Simulation summary

At the r2SCAN shifted to the HSE06 gap level, Ca4PS2Cl (I4/mmm) shows a refractive index at long wavelengths of 2.24, an electronic permittivity of 5.03, a refractive index at 589 nm of 2.42, a birefringence at long wavelengths of 0.022, a birefringence at 589 nm of 0.071 and an onset of direct absorption at 1 per μm of 2.41 eV.
According to r2SCAN+rVV10, caesium hydride (CsH) (Cmcm, #63) has an electron density of states mass of 0.71 m_e, an effective density of conduction states at 300 K of 1.5e+19 per cm³, a distance to the next conduction band of 0.67 eV, a hole mass of 0.91 m_e, a hole density of states mass of 1.7 m_e and an effective density of valence states at 300 K of 5.6e+19 per cm³.
At the r2SCAN+rVV10 level, La2SnBi6 (C2/m, #12) shows a states at Fermi level with spin-orbit coupling of 0.45 per eV per atom.
According to r²SCAN, Sr3Sn2Ge2 (Immm, #71) has a nearest neighbours (Ge–Ge) of 2.56 Å, a nearest neighbours (Sn–Ge) of 2.74 Å and a nearest neighbours (Sr–Ge) of 3.33 Å.
According to r2SCAN shifted to the HSE06 gap, Cs3RbOs2O8 (P-3m1, #164) has a refractive index at long wavelengths of 1.81, an electronic permittivity of 3.27, a refractive index at 589 nm of 1.87, a birefringence at long wavelengths of 0.055, a birefringence at 589 nm of 0.059 and an onset of direct absorption at 1 per μm of 2.56 eV.
At the r²SCAN level, SrSnO3 (C2/m) shows a bulk over shear modulus of 2.96, a longitudinal sound speed of 5.41 km/s, a transverse sound speed of 2.61 km/s, a mean sound speed of 2.93 km/s, a Debye temperature of 355 K and a minimum lattice thermal conductivity of 0.98 W/(m K).
According to r²SCAN, Li6Be3(BO3)4 (P-1) has an elastic constant (C45) of 2.5 GPa, an elastic constant (C46) of -3.9 GPa and an elastic constant (C56) of -30.2 GPa.
According to r2SCAN+rVV10, BiIn2CrS6 (P21/m, #11) has a magnetic moment of 0.0 μB/atom.